DFT results

Ta2MnFe7Cd2 in Pm by DFT (PBEsol) -> mean bond length at the Fe site for 6-fold coordination 2.386 angstrom, mean bond length at the Mn site for 6-fold coordination 2.384 angstrom